{"compound": "ordered Cd0.5Zn0.5SiO3", "space_group": "R3, No. 146", "method": "MACE-MPA-0 (machine-learned potential)", "bulk modulus [GPa]": 105}